Task: estimate the DFT-r2SCAN result for Na2SnZrTe4 (P2/m, monoclinic).
Answer: lowest zone-centre optic mode frequency (negative when imaginary) 41.31 1/cm

Q: What does DFT-r2SCAN give for MgPb2SnTe4 (C2/m, monoclinic) (remark: without LO-TO splitting)?
A: The top zone-centre optical mode is 171 1/cm.

Task: estimate the rVV10 result for hafnium tetrachloride (HfCl4) (I-42m, tetragonal).
Answer: lowest zone-centre optic mode frequency (negative when imaginary) 68.99 1/cm

Q: What does SevenNet-l3i5 (machine-learned potential) give for Y3Sc2Al2N7 (I4/mmm, tetragonal)?
A: The formation energy from the elements is -1.4 eV per atom.

Q: What does M06-2X give for Al4P2AsSb (Amm2, orthorhombic) (biaxial ε_∥ = -1.5%, (001) plane)?
A: The calculated band gap E_g is 3.1 eV.

Q: What does r2SCAN+SOC give for In2Al3AsBi4 (R3m, rhombohedral)?
A: The formation energy from the elements is 0.0 eV per atom.

Task: estimate the DFT-r2SCAN result for orthorhombic tridymite (silica) (C222_1, orthorhombic) (-0.8% uniaxial deformation along [100]).
Answer: lowest zone-centre optic mode frequency (negative when imaginary) 54.52 1/cm

Q: What does HSE06+D3(BJ) give for La2SeF2Cl2 (R-3m) (-2.4% uniaxial strain along [1-100])?
A: The average volume per atom is 22 Å3/atom.